PBEsol+D3(BJ) run on ordered GaTe0.25Se0.75, atomically thin sheet (remark: doubtful: it includes the strain energy of another functional's geometry) finished: mixing enthalpy ΔH_mix with respect to GaTe and GaSe in the same 2D structure = 13.67 meV atom⁻¹